Computed values

Se vacancy with added 2 F near the interface of amorphous Al2O3 on monolayer WSe2, interface 1, 1.6 Å deep in the monolayer WSe2 by HSE06+D3(BJ) (remark: one site in one model; includes a wider rearrangement of the stack; not checked against measurements) → binding energy (positive if bound) relative to 2 separate atoms of interstitial F 0.1 Å into the amorphous Al2O3 (Fermi level at the VBM of monolayer WSe2) 2.23 eV, binding energy (positive if bound) relative to 2 separate atoms of interstitial F 0.1 Å into the amorphous Al2O3 (Fermi level at mid-gap of monolayer WSe2) 0.48 eV